First-principles data

crystal; space group; case; functional; remark; ΔE_sub [eV]
L12 TaCo₃; -; Al_{Ta} center, site fraction 1/8; mBEEF; doubtful: it includes the strain energy of another functional's geometry; 0.08
Ca2Nb2O7; Fd-3m; Fe substituting for Nb, 1 in 8; vdW-DF2; doubtful: it includes the strain energy of another functional's geometry; 6.44